clean α-Al2O3(0001) surface, C atom (bonded to H and 2 C; C-C 1.39 to 1.40 Å) of intact adsorbed ZrCp(NMe2)3, adsorption density 0.73 nm⁻² | r2SCAN on r2SCAN+rVV10 geometries (remark: partly dissociated, with a bond stretched by over 18%; at best metastable, as a reacted form is lower) | net Bader charge of the carbon atom in the ground state: -0.10 e | C Bader charge (core-hole state, incl. hole charge): -1.23 e | number of electrons gained by the adsorbate on core-hole formation from Bader analysis, which overestimates the charge transfer: 0.14
gas-phase ion-pair formation e⁻ + Ru(allyl)Br(CO)2 → RuBr(CO)2⁻ + allyl⁺ + e⁻ | ωB97M-V//ωB97X-D3(BJ) (remark: not checked against measurements) | thermodynamic threshold (T = 0 K): 7.77 eV
the reaction SiH2Cl* → SiHCl* + H* on Si-terminated tetragonal MoSi2(112) | harmonic transition-state theory on optB88-vdW//rev-vdW-DF2 (remark: the same calculation in rev-vdW-DF2 missed its lab check on barriers; no saddle, as the path falls straight to the products) | base-10 logarithm of the forward reaction rate constant in s⁻¹ at 200 °C: 6.6 | base-10 logarithm of the forward reaction rate constant in s⁻¹ at 300 °C: 7.5 | base-10 logarithm of the forward reaction rate constant in s⁻¹ at 400 °C: 8.2 | log10(k_rev/s⁻¹) at 300 °C, per site at unit coverages: 5.7
GB diffusion of Ge in fcc Al, Σ9 (221)[1-10] symmetric tilt boundary | r2SCAN meta-GGA (remark: this method missed its lab check) | energy of substitutional Ge relative to the lowest-energy Ge configuration there: 0.00 eV | energy of the Ge–vacancy pair on the Al lattice sites above the Ge ground-state configuration there: 0.36 eV | relative energy of the Ge interstitial or interstitialcy, referenced to the most stable Ge state there: 0.52 eV
monoclinic (P21/c) HfO2 with Zr on 50% of the cation sites, with the dopants filling adjacent cation planes in turn, normal to the polar phase's a axis, stress-free, Hf16Zr16O64 cell | HSE06 hybrid DFT | pseudocubic lattice parameter, shortest axis: 5.138 Å | middle pseudocubic lattice parameter: 5.186 Å | pseudocubic long-axis length: 5.313 Å
adsorbate-free m-ZrO2(-111), reaction Zr(acac)* + Hacac(g) → Zr(acac)2* + H* (on O) at a top Zr atom (originally bonded to 6 O), surface area of 1.33 nm² per cell | HSE06-D3(BJ)//r2SCAN+rVV10 (remark: not checked against measurements; a state may be metastable; crowded by its periodic images) | energy of reaction for ligand uptake: -2.27 eV
α-cristobalite SiO2(101) surface with 4.9 single silanol groups/nm², reaction O-H* + SiMe3(NHSiMe3) → O-SiMe2(NHSiMe3)* + CH4 (first ligand exchange), in-plane supercell area of 1.63 nm² | transition-state theory on HSE06-D3(BJ)//r2SCAN+rVV10 with a ωB97M-V cluster correction (remark: r2SCAN+rVV10 missed its lab check on barriers) | lg(k/s⁻¹) for passage over the barrier from the adsorbed state at 100 °C: -13.5 | lg(k/s⁻¹) for passage over the barrier from the adsorbed state at 200 °C: -8.1 | lg(k/s⁻¹) for passage over the barrier from the adsorbed state at 300 °C: -4.6 | lg(k/s⁻¹) for passage over the barrier from the adsorbed state at 400 °C: -2.2
gas-phase abstraction pathway from SiHCl3 + SiH3 to SiHCl2 + SiH3Cl | transition-state theory with Eckart tunneling on ωB97M-V//ωB97X-D3(BJ) | log10 of the reaction efficiency k/k_coll at 100 °C in the high-pressure limit: -15.3 | log10 of the reaction efficiency k/k_coll at 200 °C in the high-pressure limit: -12.9 | log10 of the reaction efficiency k/k_coll at 300 °C in the high-pressure limit: -11.4 | log10 of the reaction efficiency k/k_coll at 400 °C in the high-pressure limit: -10.3